DFT results

formula & space group & system & functional & result \\
\hline
Ga2InYO6 & R3 & +3% biaxial strain parallel to (10-10), zero out-of-plane strain & PBE & ΔE vs. the undeformed cell 20.82 meV atom⁻¹; average in-plane stress (σxx + σyy)/2 (tensile > 0) 8.874 GPa \\
AuCoMg4Li2 & R-3m & +2.4% [0001] uniaxial strain, lateral dimensions fixed & MACE-MPA-0 (machine-learned potential) & ΔE vs. the undeformed cell 2.801 meV atom⁻¹; tension-positive uniaxial stress 2.127 GPa \\